DFT results

harmonic transition-state theory on RPBE//rev-vdW-DF2 predicts that the elementary step CH3CHCH2* → CH3CHCH* + H* on the Si-terminated (011) surface of IrSi (axes b < a < c) has a log10 k_fwd (s⁻¹) at 200 °C of 5.9, a log10 k_fwd (s⁻¹) at 300 °C of 7.1, a log10 k_fwd (s⁻¹) at 400 °C of 8.0, a 300 °C reverse rate constant per site at unit coverages, log10(k/s⁻¹) of 7.8 and a reactive sticking coefficient at 300 °C (log10) of -9.2.
ωB97M-V//ωB97X-D3(BJ) gives gaseous AlH(NH2)2 (name: diamidohydridoaluminium) an energy change on structural relaxation of the cation after vertical ionization of -0.24 eV.
optB88-vdW//r2SCAN+rVV10 predicts that HfCl4 adsorbed on a full inhibitor layer of ethanol (bound by EtOH → C2H5O* + ½ H2; 5.4 per nm²), less one molecule per cell, on clean (0001) facet of Co (cell footprint 1.47 nm²) (remark: not checked against measurements; it binds more strongly between the inhibitors; the reference layer relaxed to a lower form) has an energy of molecular adsorption, with negative values meaning bound of -0.45 eV.
r2SCAN+rVV10 gives the reaction Zn-O + H2O → Zn-OH + H-O of one molecule with one Zn-O bond in amorphous Zn2SiO4 (at one 1.9 Å bond picked as typical, with the attacked Zn bonded to 4 O, and the leaving O to 1 Si and 2 Zn at angles of 113° and 119° to the bond, with the molecule beside it, before it reacts) (remark: a learned potential made the glass; other bonds change too) an internuclear distance r between the attacked zinc and the leaving oxygen of 1.95 angstrom, a distance between the attacked Zn and the O of the molecule of 3.33 angstrom, a distance of the transferred hydrogen atom from the molecule's oxygen atom of 1.00 angstrom and a leaving O–transferred H separation of 1.55 angstrom.